* NaMn2SbSe in P4mm: a study of an altermagnet's splitting in HSE06 (with r²SCAN's k-mesh correction) (remark: from a coarse k-mesh) HSE06 mean altermagnetic band splitting 0.299 eV